Computed values

We ran PBEsol on KSr5Ti4V2N12 (space group No. 99) and found that its maximum phonon frequency ω_max at the Gamma point (no NAC) is 975 cm-1.